DFT results

Sn adatom on free-standing monolayer 2H-WS2; r²SCAN+rVV10 (remark: such values missed their lab check); ε(2+/1+) − Ev -0.33 eV; Ec − ε(2+/1+) 2.30 eV; (+2/+1) charge transition level relative to the vacuum level -6.28 eV; ε(1+/0) − Ev 0.85 eV; Ec − ε(1+/0) 1.12 eV; (+1/0) charge transition level relative to the vacuum level -5.10 eV